{"compound": "Cu5W", "space_group": "P-62m", "method": "PET-OMAD-S (machine-learned potential)", "average volume per atom [A^3/atom]": 12}